Simulation summary

Calculations on HfSn6Te8 (R-3, no. 148) with r2SCAN+rVV10 yield a formation energy of -0.32 eV/atom.

Calculations on Sr5CaNb36O96 (C2) with r²SCAN yield a cell volume per atom of 12.9 Å³ per atom.

Calculations on Bi4Te2S (R-3m, no. 166) with r2SCAN+D4 yield a net spin moment of 0.00 μB per atom.

With r²SCAN, we obtain for CaScPd2 (111) (Fm-3m, no. 225) a γ_surf of 1.05 J m-2.

Calculations on Tc3Sb4 (C2/m, no. 12) with r²SCAN yield a bulk modulus B0 of 113 GPa.

Calculations on Li3Bi5(PO4)6 (R3) with r²SCAN yield a self-trapped hole (STH) binding energy of 1.05 eV and a separation between the STH level and the top of the valence band of 2.70 eV.

Calculations on stillwellite-type CaBPO5 with r²SCAN yield a theoretical density of 3.16 g cm⁻³, an energy above the lowest-energy combination of other phases of -7 meV/atom and a cohesion energy of 6.10 eV/atom. Experiment gives CaBPO5 (P3121) a density of 3.106 g/cm³ (hexagonal).

With r2SCANh, we obtain for V3AsN (Cmcm, no. 63) a theoretical density of 6.53 g cm⁻³.

Calculations on delta-LiAlO2 with G₀W₀@r2SCAN yield a computed difference between the direct and fundamental G0W0 band gaps without excitonic effects of 0.23 eV.

With HSE06+D3, we obtain for Sn2Sb2Te4S (P-3m1, no. 164) a computed energy band gap of 0.16 eV.

Calculations on La2SnAs (Cmcm) with r2SCAN+rVV10 yield a net spin moment of 0.00 μB per atom.

Calculations on CaPtO3 (Cmcm, no. 63) with HSE yield a computed energy band gap of 3.17 eV.

Calculations on ilmenite CoMnO3 with r²SCAN yield a cell volume per atom of 9.5 Å³ per atom.

With r²SCAN, we obtain for half-Heusler LiMgP a bulk modulus B0 of 57 GPa.

Calculations on Sc4HfN5 (110) (I4/mmm, no. 139) with r²SCAN (remark: on (110), next to Hf and N) yield a r2SCAN activation energy for dissociation of adsorbed H2 of 0.49 eV, a r2SCAN H2(g) dissociative chemisorption barrier of 0.347 eV, a r2SCAN energy of H2 fragments coadsorbed on neighboring sites of -0.12 eV and an energy of the H2 dissociation transition state with the r2SCAN functional of 0.35 eV.

Calculations on Ba2Co3O8 (R-3m, no. 166) with r²SCAN yield a bulk modulus B0 of 120 GPa.